KNaNi2O4 (space group C2/m), double counting: following, kelvin: 600 | PBEsol+DMFT at 600 K, paramagnetic | DMFT band gap in the paramagnetic phase 0.3 eV | largest persistent on-site moment along one axis in the paramagnetic DMFT solution 1.0 μB | largest single-axis instantaneous local moment from dynamical mean-field theory 1.36 μB
Mg6Ti8Nb4N17 (space group I41/a) | DFT-r2SCAN | average volume per atom 10.1 Å^3/atom
NaLaVO4 (space group Cmcm) | r²SCAN+U | ρ_calc 5.18 g/cm^3
1T-TiS2 (space group P-3m1) | r²SCAN+rVV10 | ρ_calc 3.22 g/cm^3 | E_compound − E_competing phases -27 meV atom⁻¹ | cohesive energy 5.20 eV per atom [measured: density 3.22 g/cm³ (hexagonal), cohesive energy 4.94 eV per atom (heats of formation)]
Ba2AuSb (space group Fm-3m) | DFT-HSE06 | computed E_gap 0.96 eV
CsKAu2S4 (space group P4/mnc) | DFT-r2SCAN | ρ_calc 5.23 g/cm^3 | E_compound − E_competing phases 17 meV atom⁻¹ | cohesive energy 3.22 eV per atom
LuMnC (space group P42/mmc) | DFT-PBE | ΔEf -0.20 eV per atom
Ti5Sb3Se (space group P63/mcm) | DFT-PBEsol | ρ_calc 7.06 g/cm^3 | DOS at EF 0.85 per eV per atom